V3W2 [C2/m] was studied in HSE06, where its energy of formation equals -0.07 eV/atom.
Within PBEsol, Fe3CoNi12 [P4/mmm] is found to have an energy of formation of -0.05 eV/atom.